Relaxed structures from a DFT study of these cases:
- the reaction Pd(hfac)* + Cl* + Hhfac(g) → Pd(hfac)2* + HCl(g) at a top Pd atom (originally bonded to 4 Cl) on α-PdCl2(110)
- the reaction Pd(hfac)2* → Pd vacancy + Pd(hfac)2(g) at a top Pd atom (originally bonded to 4 Cl) on α-PdCl2(110)
- the reaction Pd* + 2 Cl* → Pd vacancy + PdCl2(g) at a top Pd atom (originally bonded to 4 Cl) on α-PdCl2(110)
- the reaction Pd* + 2 Cl* + 2 Hhfac(g) → Pd vacancy + Pd(hfac)2(g) + 2 HCl(g) at a top Pd atom (originally bonded to 4 Cl) on α-PdCl2(110)
- the vacancy left by removing a top Pd atom (originally bonded to 4 Cl) and 2 Cl on α-PdCl2(110)
- the etch reaction PdCl2(s) + 2 Hhfac(g) → Pd(hfac)2(g) + 2 HCl(g) of bulk PdCl2 (Pnnm)
- a top Pd atom (originally bonded to 4 Cl) carrying 1 hfac (the surface has 1 Cl fewer) on α-PdCl2(110)
- a top Pd atom (originally bonded to 4 Cl) carrying 2 hfac (the surface has 2 Cl fewer) on α-PdCl2(110)

They can include metastable forms and reference structures, such as a clean host or a free molecule. Learned potentials proposed many of the starting structures, and made any amorphous part.

A slab (C10Cl46F12H2O4Pd24), relaxed in r2SCAN+rVV10 with the first 20 atoms held:
98
Lattice="13.2985 0 0 6.4494 11.6299 0 0 0 30" pbc="T T F"
Cl 9.604 1.729 6
Cl 7.892 4.637 6
Cl 6.179 7.544 6
Cl 17.766 10.452 6
Cl 6.134 1.641 6.928
Cl 4.422 4.548 6.93
Cl 16.008 7.456 6.928
Cl 14.296 10.364 6.93
Pd 11.44 0.853 7.105
Pd 3.921 2.296 7.088
Pd 9.727 3.76 7.105
Pd 15.507 5.203 7.088
Pd 8.015 6.668 7.105
Pd 13.795 8.111 7.088
Pd 6.303 9.575 7.104
Pd 12.083 11.018 7.088
Cl 3.413 0.039 7.16
Cl 1.701 2.946 7.162
Cl 13.287 5.854 7.16
Cl 11.575 8.761 7.162
Cl 11.6 2.904 8.151
Cl 9.876 5.807 8.167
Cl 8.177 8.72 8.152
Cl 6.449 11.617 8.172
Cl 8.604 1.148 9.58
Cl 6.856 4.038 9.626
Cl 5.185 6.973 9.575
Cl 16.726 9.844 9.638
Cl 5.133 1.043 10.433
Cl 3.418 3.959 10.42
Cl 15.008 6.855 10.417
Pd 2.913 1.699 10.511
Pd 14.492 4.6 10.489
Pd 12.788 7.509 10.526
Cl 13.293 9.767 10.465
Pd 11.074 10.418 10.542
Cl 13.989 2.341 10.611
Cl 12.272 5.254 10.606
Cl 8.853 11.075 10.649
Pd 10.455 0.28 10.67
Pd 8.748 3.192 10.663
Pd 7.041 6.105 10.656
Cl 10.571 8.161 10.685
Pd 5.324 9.01 10.671
Cl 10.636 2.342 11.698
Cl 7.224 8.168 11.695
Cl 8.874 5.228 11.762
Cl 18.734 11.036 11.791
Cl 7.62 0.49 13.086
Cl 5.853 3.384 13.086
Cl 15.788 9.194 13.093
Cl 4.494 6.471 13.187
Cl 2.158 3.225 13.663
Cl 13.767 6.047 13.671
Cl 3.882 0.334 13.79
Cl 12.107 8.985 13.865
Pd 1.72 1.029 14.179
Pd 11.645 6.754 14.196
Pd 9.924 9.715 14.185
F 9.038 3.219 14.274
O 11.032 4.845 14.495
O 13.075 1.453 14.586
Pd 6.416 1.742 14.626
Cl 7.758 10.403 14.6
Pd 14.62 10.475 14.63
F 10.476 0.969 14.706
Pd 4.861 4.741 14.679
Cl 9.482 7.496 14.653
Pd 16.476 7.651 14.68
Pd 14.188 4.378 15.165
F 17.969 10.793 15.294
C 9.185 3.771 15.472
C 11.263 0.434 15.644
C 10.555 4.467 15.602
F 8.215 4.692 15.631
C 12.585 1.217 15.733
Cl 7.001 0.119 16.176
Cl 5.21 2.995 16.167
Cl 15.155 8.829 16.176
Cl 3.89 6.121 16.269
F 9.005 2.829 16.408
O 14.829 3.101 16.615
O 13.28 5.45 16.636
F 10.588 0.413 16.799
C 11.01 4.668 16.902
C 13.096 1.47 16.997
C 14.24 2.226 17.291
C 12.232 5.216 17.292
H 10.328 4.396 17.696
H 12.604 0.99 17.831
F 2.401 0.84 18.503
C 1.632 1.933 18.643
C 12.417 5.553 18.787
F 12.965 6.757 18.932
F 2.401 2.939 19.034
F 13.246 4.642 19.331
F 11.271 5.525 19.475
F 14.03 1.684 19.605

A slab (C10Cl46F12H2O4Pd24), relaxed in r2SCAN+rVV10 with the first 20 atoms held:
98
Lattice="13.2985 0 0 6.4494 11.6299 0 0 0 30" pbc="T T F"
Cl 9.604 1.729 6
Cl 7.892 4.637 6
Cl 6.179 7.544 6
Cl 17.766 10.452 6
Cl 6.134 1.641 6.928
Cl 4.422 4.548 6.93
Cl 16.008 7.456 6.928
Cl 14.296 10.364 6.93
Pd 11.44 0.853 7.105
Pd 3.921 2.296 7.088
Pd 9.727 3.76 7.105
Pd 15.507 5.203 7.088
Pd 8.015 6.668 7.105
Pd 13.795 8.111 7.088
Pd 6.303 9.575 7.104
Pd 12.083 11.018 7.088
Cl 3.413 0.039 7.16
Cl 1.701 2.946 7.162
Cl 13.287 5.854 7.16
Cl 11.575 8.761 7.162
Cl 11.599 2.908 8.156
Cl 9.892 5.81 8.152
Cl 8.159 8.713 8.172
Cl 6.442 11.612 8.183
Cl 8.591 1.119 9.517
Cl 6.874 4.041 9.512
Cl 5.122 6.925 9.581
Cl 16.686 9.814 9.615
Cl 3.403 3.945 10.319
Cl 13.273 9.762 10.325
Cl 5.122 1.041 10.472
Pd 2.9 1.693 10.529
Pd 11.059 10.413 10.524
Cl 13.978 2.346 10.602
Pd 8.731 3.168 10.589
Pd 14.495 4.605 10.598
Pd 7 6.067 10.628
Cl 15.002 6.86 10.615
Pd 12.783 7.51 10.59
Cl 10.556 8.153 10.571
Pd 10.411 0.244 10.652
Pd 5.248 8.954 10.687
Cl 8.845 11.07 10.751
Cl 12.306 5.273 10.934
Cl 10.591 2.315 11.675
Cl 8.889 5.212 11.661
Cl 7.114 8.094 11.75
Cl 18.67 10.986 11.798
Cl 7.584 0.503 12.978
Cl 5.889 3.436 12.958
Cl 4.048 6.259 13.117
Cl 15.564 9.133 13.195
Cl 2.504 3.209 13.602
Cl 12.142 9.159 13.607
Cl 4.168 0.414 14.004
Pd 1.946 1.021 14.022
Pd 9.976 9.832 13.98
Pd 7.715 2.545 14.058
Pd 5.949 5.425 14.137
Cl 9.472 7.591 14.151
Pd 15.785 11.216 14.175
Cl 13.078 1.767 14.297
Pd 17.428 8.27 14.255
Cl 7.826 10.472 14.528
Pd 14.186 3.592 15.147
Pd 11.556 7.55 15.1
Cl 9.522 1.661 15.193
Cl 7.83 4.563 15.189
Cl 5.954 7.387 15.371
Cl 17.486 10.265 15.43
O 15.022 5.366 15.607
O 13.478 7.378 15.662
O 11.163 6.008 16.319
O 12.726 4.068 16.419
F 13.655 10.098 16.443
F 4.112 4.358 16.536
C 15.579 5.851 16.622
C 14.168 7.801 16.623
C 15.308 7.139 17.092
F 8.796 7.09 17.157
F 11.786 1.249 17.324
C 10.592 5.545 17.331
C 13.698 9.084 17.321
C 12.035 3.608 17.361
C 3.263 4.953 17.386
F 12.457 8.909 17.804
F 13.727 2.035 17.877
C 10.944 4.307 17.886
H 15.89 7.564 17.893
C 12.41 2.247 17.97
F 2.582 3.986 18.024
C 9.521 6.393 18.035
F 3.979 5.627 18.289
F 14.492 9.443 18.331
H 10.403 3.916 18.733
F 8.688 5.646 18.768
F 10.124 7.271 18.857
F 12.064 2.174 19.262

A slab (C10Cl46F12H2O4Pd24), relaxed in r2SCAN+rVV10 with the first 20 atoms held:
98
Lattice="13.2985 0 0 6.4494 11.6299 0 0 0 30" pbc="T T F"
Cl 9.604 1.729 6
Cl 7.892 4.637 6
Cl 6.179 7.544 6
Cl 17.766 10.452 6
Cl 6.134 1.641 6.928
Cl 4.422 4.548 6.93
Cl 16.008 7.456 6.928
Cl 14.296 10.364 6.93
Pd 11.44 0.853 7.105
Pd 3.921 2.296 7.088
Pd 9.727 3.76 7.105
Pd 15.507 5.203 7.088
Pd 8.015 6.668 7.105
Pd 13.795 8.111 7.088
Pd 6.303 9.575 7.104
Pd 12.083 11.018 7.088
Cl 3.413 0.039 7.16
Cl 1.701 2.946 7.162
Cl 13.287 5.854 7.16
Cl 11.575 8.761 7.162
Cl 11.598 2.908 8.155
Cl 9.894 5.812 8.15
Cl 8.169 8.717 8.161
Cl 6.448 11.615 8.173
Cl 8.547 1.104 9.506
Cl 6.838 4.03 9.494
Cl 5.109 6.927 9.536
Cl 16.661 9.809 9.583
Cl 3.416 3.948 10.311
Cl 13.284 9.756 10.41
Cl 5.136 1.038 10.501
Pd 2.915 1.695 10.523
Cl 13.996 2.349 10.548
Pd 10.388 0.242 10.613
Pd 8.702 3.161 10.558
Pd 14.509 4.603 10.603
Pd 6.988 6.07 10.579
Pd 12.794 7.504 10.641
Cl 10.57 8.153 10.622
Pd 5.242 8.963 10.629
Pd 11.071 10.411 10.566
Cl 15.014 6.858 10.656
Cl 8.856 11.073 10.733
Cl 12.319 5.262 10.957
Cl 10.566 2.313 11.635
Cl 8.875 5.211 11.614
Cl 7.127 8.113 11.663
Cl 18.671 11.001 11.728
Cl 7.584 0.459 13.023
Cl 5.909 3.405 12.977
Cl 4.117 6.276 13.078
Cl 15.6 9.126 13.205
Cl 2.612 3.311 13.655
Pd 1.989 1.118 13.937
Cl 12.141 8.937 13.872
Cl 13.128 1.966 13.978
Pd 7.757 2.526 14.05
Pd 9.983 9.793 13.987
Cl 4.183 0.382 14.054
Pd 6.015 5.432 14.092
Cl 9.368 7.581 14.078
Pd 17.52 8.296 14.192
Pd 15.843 11.214 14.161
Cl 7.818 10.549 14.304
Pd 14.095 3.826 14.921
Cl 7.895 4.561 15.133
Cl 9.596 1.664 15.166
Cl 6.097 7.447 15.232
Pd 11.285 7.358 15.303
Cl 17.606 10.301 15.35
O 15.038 5.461 15.67
O 12.438 4.345 15.982
O 13.092 7.108 16.115
O 10.177 6.355 16.661
F 3.355 3.691 16.868
C 15.36 5.687 16.867
F 12.595 1.588 17.022
C 12.045 3.897 17.097
F 4.384 5.558 17.239
C 13.604 7.308 17.242
C 3.24 4.884 17.453
C 10.116 5.44 17.507
F 12.375 9.3 17.564
C 12.81 2.709 17.719
F 14.134 2.955 17.707
C 14.778 6.671 17.665
C 10.945 4.356 17.809
F 7.965 6.386 17.932
C 12.873 8.245 18.216
C 8.891 5.587 18.449
H 15.181 6.889 18.642
H 10.675 3.796 18.692
F 8.326 4.4 18.712
F 3.118 4.698 18.775
F 11.848 7.594 18.794
F 12.461 2.478 18.986
F 13.677 8.691 19.185
F 9.295 6.113 19.62

A slab (C10Cl46F12H2O4Pd24), relaxed in r2SCAN+rVV10 with the first 20 atoms held:
98
Lattice="13.2985 0 0 6.4494 11.6299 0 0 0 30" pbc="T T F"
Cl 9.604 1.729 6
Cl 7.892 4.637 6
Cl 6.179 7.544 6
Cl 17.766 10.452 6
Cl 6.134 1.641 6.928
Cl 4.422 4.548 6.93
Cl 16.008 7.456 6.928
Cl 14.296 10.364 6.93
Pd 11.44 0.853 7.105
Pd 3.921 2.296 7.088
Pd 9.727 3.76 7.105
Pd 15.507 5.203 7.088
Pd 8.015 6.668 7.105
Pd 13.795 8.111 7.088
Pd 6.303 9.575 7.104
Pd 12.083 11.018 7.088
Cl 3.413 0.039 7.16
Cl 1.701 2.946 7.162
Cl 13.287 5.854 7.16
Cl 11.575 8.761 7.162
Cl 9.896 5.813 8.147
Cl 11.601 2.909 8.153
Cl 8.163 8.714 8.167
Cl 6.462 11.625 8.155
Cl 8.537 1.107 9.504
Cl 6.835 4.033 9.484
Cl 16.696 9.834 9.52
Cl 5.078 6.912 9.564
Cl 3.413 3.961 10.386
Cl 13.282 9.772 10.388
Cl 5.13 1.053 10.491
Pd 2.91 1.707 10.549
Pd 11.068 10.425 10.548
Pd 10.405 0.258 10.574
Cl 13.994 2.365 10.593
Pd 8.699 3.166 10.55
Pd 14.503 4.62 10.617
Pd 6.972 6.065 10.587
Cl 15.003 6.877 10.633
Pd 12.784 7.521 10.615
Cl 10.56 8.168 10.602
Pd 5.248 8.97 10.606
Cl 8.853 11.081 10.711
Cl 12.306 5.278 10.923
Cl 10.565 2.317 11.624
Cl 8.874 5.216 11.604
Cl 18.722 11.034 11.646
Cl 7.097 8.099 11.688
Cl 7.556 0.517 13.01
Cl 5.863 3.454 12.96
Cl 15.683 9.249 13.049
Cl 4.003 6.296 13.15
Cl 12.181 8.943 13.799
Pd 2.009 1.092 13.942
Cl 2.596 3.32 13.897
Cl 4.208 0.373 14.033
Cl 13.136 1.898 13.992
Pd 7.716 2.585 14.035
Pd 10.02 9.779 13.968
Pd 5.943 5.467 14.103
Cl 9.394 7.571 14.074
Pd 17.517 8.37 14.148
Pd 15.884 11.317 14.066
Cl 7.845 10.512 14.232
Cl 9.57 1.738 15.141
Cl 7.844 4.622 15.111
Pd 11.393 7.218 15.102
Cl 17.705 10.43 15.191
Pd 14.087 3.522 15.287
Cl 6.011 7.461 15.285
O 13.201 6.747 15.92
O 10.691 5.636 16.116
F 14.29 9.74 16.099
O 12.364 3.777 16.253
O 15.227 4.576 16.591
C 14.036 7.425 16.576
F 4.606 4.71 16.866
C 15.733 5.646 16.998
C 15.274 6.963 17.021
C 13.717 8.889 16.966
F 12.404 9.128 16.98
C 10.465 5.435 17.337
C 11.95 3.551 17.417
F 8.618 6.913 17.398
F 12.541 1.278 17.503
H 15.903 7.677 17.53
C 3.785 5.364 17.701
C 10.93 4.304 18.01
F 4.414 6.47 18.114
C 9.679 6.507 18.102
C 12.623 2.418 18.204
F 14.192 9.176 18.185
F 10.469 7.577 18.307
F 13.92 2.69 18.399
F 3.58 4.583 18.769
H 10.597 4.077 19.009
F 9.253 6.073 19.293
F 12.053 2.217 19.396
